First-principles data

## YScCu₂ (space group P4/mmm, No. 123)
vdW-DF-cx results
remark: doubtful: it includes the strain energy of another functional's geometry
E_form: -0.3 eV/atom

## calcium carbonate-IIIb
r2SCAN results
remark: doubtful: it includes the strain energy of another functional's geometry
E_form: -2.5 eV/atom
experiment: CaCO3 (limestone (calcite), R-3c): formation enthalpy = -1206.9 kJ/mol (298.15 K)

## TaTi3Co12 (space group Immm)
r2SCAN results
remark: doubtful
E_form: -0.1 eV/atom

## SrCaCuN (space group Cmcm)
r2SCAN+D3(BJ)-ATM results
E_form: -0.5 eV/atom